Computed values

Task: estimate the PET-OMat-S (machine-learned potential) result for W-site vanadium in NbWSe$_4$ [P$\bar{6}$m2] (substitution level 1/4) (remark: doubtful: it includes the strain energy of another functional's geometry).
Answer: ΔE$_{sub}$ -0.59 eV